With PET-OMat-S (machine-learned potential), we obtain for the Pd-Pt-Ag compound Pd₄PtAg₄ (space group I4/mmm) (+1% uniaxial deformation along [001]) (remark: without LO-TO splitting) a highest zone-center phonon frequency of 168 cm⁻¹.

Calculations on AlGaCaSe₂S₂ (space group P2₁) (-1.6% (010) biaxial strain) with PBEsol yield a volume of 23 Å³ per atom.